compound, space group, system, theory, remark, result
monoclinic Fe-Pd-Ni compound Fe₄Pd₃Ni, C2/m, "(010)-oriented surface, film 4.1 angstroms in thickness", DFT (r2SCAN), -, surface energy per unit area 2.01 J/m^2
tetragonal Ti₄SiBi₂, I4/mcm, -, DFT-PBEsol, without LO-TO splitting, highest Γ-point phonon frequency 472 cm⁻¹
hexagonal Ba-Sr-In-Al compound BaSr₄InAl₅, P-6m2, "gallium replacing aluminum (Ga(Al)) (3-fold site), 1/20 substitution", DFT (r2SCAN), -, substitution energy E_sub -0.51 eV
Sc₂SiS, -, "(11-20) film, t_film ≈ 7 Å, surface ∥ parent {110}_cubic, outermost Sc → Ga", DFT-PBEsol, -, workfunction 4.49 eV
rhombohedral BaBiO3, R-3, "Y substituting for Bi (site 1 of 2), 1 in 6", optB88-vdW, doubtful: it includes the strain energy of another functional's geometry, substitution energy E_sub -6.49 eV
MgGa2Al2, I4/mmm, -, DFT (r2SCAN), -, a-axis length 4.106 Å; c 11.03 Å
cubic Ta-W-Mn compound Ta₂WMn, Fm-3m, -, DFT (r2SCAN), -, calculated band-gap energy 0.00 eV
tetragonal barium zinc antimonide (BaZn₂Sb₂), P4/nmm, "(100)-oriented surface, film 5.0 angstroms in thickness", DFT (LDA), -, workfunction 4.12 eV
trigonal Hf₃Zr₆Ti₃Fe₂Se₄, P31m, -, hybrid DFT (HSE06), doubtful: it includes the strain energy of another functional's geometry, excess enthalpy over a mechanical mixture of P31m Hf₃Zr₃FeSe₂ and P31m Zr₃Ti₃FeSe₂ 38.83 meV atom⁻¹
PuBr3-type NdBr₃, -, "sheet, layer count 1", HSE03, -, largest local spin magnetic moment μ_spin 2.852 μ_B
Hf3FeN, Cmcm, "Ga substituting for Fe, 1 in 6", SCAN+rVV10, -, density of states N(E) averaged over approximately EF ± 0.4 eV 0.573 states/eV per atom
YFe2BSi, I4mm, "(100) surface, 7.4 Å film", DFT-PBEsol, -, surface energy per unit area 2.41 J/m^2
tetragonal RbCuFCl₂, I4/mcm, "(100)-oriented surface, film 3.6 angstroms in thickness", HSE12s, -, calculated band-gap energy 0.00 eV
Au2GeSb, R-3m, -, DFT-PBEsol, -, density of states N(E) averaged over approximately EF ± 0.2 eV 0.417 states/eV per atom; average electron speed at the Fermi level 10.48 10⁵ m/s
cubic Rb₃Bi, -, "(110)-oriented surface, film 15.8 angstroms in thickness", DFT-PBEsol, -, density of states N(E) averaged over approximately EF ± 0.2 eV 0.762 states/eV per atom
monoclinic Pt₃SSe₂Te₃, Cm, "sheet, layer count 1", rev-vdW-DF2, doubtful, E_vac − E_VBM 5.78 eV